At the r2SCAN meta-GGA level, a random alloy of Ti0.75V2.25B4 (Immm) shows a formation energy of -0.91 eV atom⁻¹.